We ran r2SCAN on Ca4Bi4O8ICl3 [Cm, monoclinic] and found that its formation energy is -2.17 eV per atom.
We ran PBEsol on gallium replacing indium (Ga_{In}) (site 2 of 2) in In3AlP2As2 [Amm2, orthorhombic] (substituted fraction x = 1/12) and found that its calculated largest energy gap near the Fermi level is 0.557 eV and its calculated ε(lowest unoccupied) − ε(highest occupied) is 0.557 eV.
We ran HSE06+D3(BJ) on selenium replacing bromine (Se_{Br}) in NbOCl2Br [C2, monoclinic] (substituted fraction x = 1/6) and found that its calculated ε(lowest unoccupied) − ε(highest occupied) is 1.548 eV, its total spin moment per cell is 1 Bohr magnetons and its maximum spin magnetic moment on a single atom is 0.618 Bohr magnetons.
When the MnCoPtGa (1 1 0) surface [F-43m, cubic] (thickness t = 6.3 Å) is calculated with HSE06 (remark: doubtful), the workfunction is 4.58 eV.
We ran TPSS on a 2D sheet of Pb2HgO2Cl2 [C2/m, monoclinic] (number of layers: 2) and found that its conduction band minimum below the vacuum level is 3.29 eV.
When the Sr2BiF2 (1 0 1) surface [I4/mmm, tetragonal] (thickness t = 15.5 Å) is calculated with PBEsol, the calculated Eg is 0.00 eV.
We ran PBEsol on Pd6CuGa5 [P2/m] and found that its lowest ω_opt(Γ) (< 0 if imaginary) is 29.38 1/cm.
When indium replacing silicon (In_{Si}) in Fe3Si [P63/mmc, hexagonal] (In doping level: 25%) is calculated with HISS, the DOS within ~0.4 eV of EF is 0.279 states/eV per atom, the spin polarisation in the vicinity of the Fermi level is -18.65 %, the total spin moment per cell is 35.6 Bohr magnetons and the maximum spin magnetic moment on a single atom is 3.152 Bohr magnetons.